First-principles data

MACE-MPA-0 (machine-learned potential) gives Ta2WSi2 (P4/mbm, No. 127) an energy of formation of -0.46 eV/atom.
PET-OMAD-S+D3(BJ) (machine-learned potential) predicts that the neutral hafnium self-interstitial (Hf(i)) in ordered HfS1.25Te0.75 (Pm, No. 6) (24-atom cell, from the pure elements) has a defect formation energy of -0.99 eV.
PET-OMat-S (machine-learned potential) predicts that a (11-20) slab of PdAs2O6 (P-31m, No. 162) (9.8 Å film) has a surface energy of 0.83 J/m2.
r²SCAN gives a lead dopant on a platinum site (Pb(Pt)) in Pt2Al3 (P-3m1, No. 164) (1 in 18) a density of states within about 0.4 eV of the Fermi level of 0.160 states/eV per atom.
HSE06 gives a (10-10) slab of Sc3RhGa3Si2 (P-62m, No. 189) (22.6 Å film) (remark: doubtful: it includes the strain energy of another functional's geometry) a surface energy of 1.40 J/m2.
r²SCAN gives the (101) surface of Nb5IrRh4 (P4/mmm) (5.6 Å film) a work function of 4.01 eV.
MS1 predicts that half-Heusler CePtBi has an energy of formation of -1.07 eV/atom.
r²SCAN+D3(BJ) gives an atomically thin sheet of Mo2VSe5Te (Cm, No. 8) (1 layer) (remark: doubtful) an electron affinity of 5.31 eV.
PBEsol gives Mg4Sc5Ni (P4/mmm) a lattice constant a of 3.201 Å and a lattice constant c of 20.77 Å.
rVV10 gives a neutral vacancy on the iodine sublattice (V(I)) (next to 1 Mn and 2 Pb) in PbMn2I6 (C2/m, No. 12) (36-atom cell) a net spin moment of the cell of 39 μB and a largest spin moment on one atom of 4.529 μB.
HSE06 predicts that a (1 0 0) slab of RbNa2NiO2 (I4/mmm, No. 139) (6.9 Å film) has a net moment of 0.17 μB/atom.
optB88-vdW predicts that PtRhNiAl3 (I4/mmm) has a volume of 13.4 Å³/atom.
PBEsol predicts that a (11-20) slab of AgInSeTe (R3m, No. 160) (8.9 Å film) has an electron affinity of 4.78 eV.
PBEsol gives the (111) surface of Rb2PdF6 (Fm-3m) (9.9 Å film) an electron affinity of 4.55 eV.
r²SCAN predicts that a gallium dopant on a gold site (Ga(Au)) (site 1 of 2) in YAu3 (Pmmn, No. 59) (1 in 24) has a lattice constant a of 4.980 Å, a lattice constant b of 6.252 Å, a lattice constant c of 5.097 Å, a mean distance from the doped site to its 12 nearest neighbours of 3.064 Å and a change in volume per atom of 0.014 %.
r²SCAN predicts that a silver dopant on an aluminum site (Ag(Al)) in ScAlO3 perovskite (1 in 8) has a net spin moment of the cell of 2 μB and a largest spin moment on one atom of 0.824 μB.
HSE06 gives Sc substituting for Zr in C15 ZrMo2 (Fd-3m) (1 in 8) (remark: doubtful: it includes the strain energy of another functional's geometry) a substitution energy of 0.47 eV.
PBEsol gives neutral palladium on the magnesium site (Pd(Mg)) in MgPd5Ga (P4/mmm, No. 123) (28-atom cell) a density of states within about 0.4 eV of the Fermi level of 0.776 states/eV per atom.
optB86b-vdW gives a neutral In vacancy (next to 12 Sr) in Sr7In3O2 (P2/m) (24-atom cell) a density of states within about 0.4 eV of the Fermi level of 0.401 states/eV per atom.
PET-MAD-S 1.6 (machine-learned potential) predicts that TiNbAu (P4/nmm, No. 129) has an energy of formation of -0.31 eV/atom.
vdW-DF-cx gives MnAl (Pmma) a calculated band gap of 0.00 eV.
HSE06 predicts that Ca3LaAl8 (R3m, No. 160) has a bulk modulus of 61 GPa.
PBEsol gives a zinc dopant on an aluminum site (Zn(Al)) in Pt2PdAl (P4/mbm, No. 127) (1 in 8) a density of states within about 0.4 eV of the Fermi level of 0.579 states/eV per atom.
AM05 gives a zirconium dopant on a gallium site (Zr(Ga)) in zincblende GaSb (F-43m, No. 216) (1 in 16) a calculated widest gap near the Fermi level of 0.232 eV and a calculated gap between filled and empty levels of 0.000 eV. As measured, undoped GaSb (zinc-blende, F-43m) has a band gap of 0.68 eV (direct).